DFT results

LaO3 in #63 by r²SCAN+D3(BJ)-ATM -> density of states within about 0.2 eV of the Fermi level 0.160 states/eV per atom
Ge4SSe3 in Pc, Sb substituting for Se (site 2 of 3), 1 in 12 by DFT-LDA (remark: doubtful: it includes the strain energy of another functional's geometry) -> substitution energy 1.40 eV
SrSc2Te4 in #11, Ba_{Sr} center, 1 in 4 by rev-vdW-DF2 (remark: doubtful: it includes the strain energy of another functional's geometry) -> substitution energy -0.17 eV
Fe3C in P6322, neutral C vacancy, 24-atom cell by HISS -> density of states within about 0.4 eV of the Fermi level 0.233 states/eV per atom, spin polarisation near the Fermi level -42.80 %, net spin moment of the cell 51.2 μB, largest spin moment on one atom 3.096 μB
Hf6In2N in #164 by r²SCAN -> formation energy -0.58 eV/atom
ScRu2P2 in #139, Vac_{Ru}^0 center, 25-atom cell by HSE -> density of states within about 0.4 eV of the Fermi level 0.290 states/eV per atom
MgZn2Te3 in P21, Al substituting for Zn (site 1 of 2), 1 in 8 by DFT-LDA (remark: doubtful: it includes the strain energy of another functional's geometry) -> substitution energy 0.95 eV
Mg2Ag2In in #127, (100) facet, 3.8 Å film by mBEEF (remark: doubtful) -> density of states within about 0.2 eV of the Fermi level 0.461 states/eV per atom
Tl2RuCl2Br4 in #12, (110) facet, 5.7 Å film by GGA-PBEsol -> net magnetic moment 0.22 μB/atom
Sc2Ir2O7 in #227 by r²SCAN -> lattice constant a 9.851 Å
ordered W0.5Mo0.5S0.5Se1.5 in #6, sheet, 1 layer by rev-vdW-DF2 (remark: doubtful) -> mean electron effective mass 0.50 m_e
ordered CdSe0.5Te0.5 in #8, Vac_{Te}^0 center (site 2 of 2), 32-atom cell by r²SCAN -> mean outward shift of the defect site's first shell of neighbours -0.146 Å, largest shift of a host atom 0.866 Å
Sc2Ti2Ge2N in #139, (100) facet, 10.0 Å film by PET-MAD-S 1.6 (machine-learned potential) -> surface energy 1.77 J/m2
rock-salt SnTe in #225, (11-20) facet, 4.4 Å film by vdW-DF2 -> ionization energy 4.67 eV
Sr3CaZn2 in P4mm, (110) surface, 8.1 Å film by r²SCAN -> work function 2.74 eV
BaYCuNiO5 in #99, O_{i}^0 center, 36-atom cell by r²SCAN -> largest shift of a host atom 0.179 Å
Co2Pt2NiAl, (010) film, about 7 Å thick (on the ordered crystal's own axes), with Ru for the outermost Al by HISS (remark: doubtful) -> work function 4.65 eV
UB2 in P6/mmm, La substituting for U, 1 in 12 by r²SCAN-L (remark: doubtful: it includes the strain energy of another functional's geometry) -> substitution energy 1.83 eV
BaScAuS3 in P21/m, (010) surface, 9.8 Å film by DFT-LDA -> electron affinity 4.22 eV
Zr2NiCu in P21/m by HSE -> density of states within about 0.2 eV of the Fermi level 0.478 states/eV per atom
KVCl6 in #216 by r²SCAN -> calculated band gap 0.93 eV
ordered Mg0.5Cd0.5Se0.5Te0.5 in #9 by PET-MAD-S 1.6 (machine-learned potential) -> bulk modulus 42 GPa
Nb6Zn7 in #166, Ga_{Zn} center (6-fold site), 1 in 28 by PET-OMAD-S (machine-learned potential) -> substitution energy -0.48 eV
LuYO4 in #8, (010) facet, 5.4 Å film by MACE-MPA-0 (machine-learned potential) -> surface energy 1.28 J/m2
HfV2B6 in #191, (10-10) facet, 4.6 Å film by PBEsol+DMFT -> largest lasting moment of a d shell in the paramagnet 0.301 μB, largest instantaneous moment of a d shell 1.833 μB, mass enhancement of the quasiparticles 1.251
ScRhAu2 in #123, W_{Sc} center, 1 in 8 by DFT-LDA -> density of states within about 0.4 eV of the Fermi level 0.468 states/eV per atom
K5AuI4 in #139, Li_{i}^0 center, 30-atom cell by r²SCAN -> calculated widest gap near the Fermi level 3.169 eV, calculated gap between filled and empty levels 0.000 eV
La3FeC3 in #63, (001) facet, 10.9 Å film by GGA-PBEsol -> net magnetic moment 0.08 μB/atom
Nb8ReN9 in #8, middle pair by PET-OMAD-S (machine-learned potential) (remark: doubtful: the cell, or its vacuum, may be too small for this result) -> interaction energy of the pair (negative for attraction) -0.054 eV
ZrOTe in #129, Se_{Te} center, 1 in 8 by r²SCAN+D3(BJ) -> lattice constant a 3.627 Å, lattice constant c 8.920 Å, mean distance from the doped site to its 12 nearest neighbours 3.239 Å, change in volume per atom -1.347 %
Pt3TeSe5 in #146, sheet, 1 layer by rVV10 (remark: doubtful) -> ionization energy 5.75 eV
Ca4PbTe5 in I4/mmm by GGA-PBEsol -> calculated smallest direct gap 1.238 eV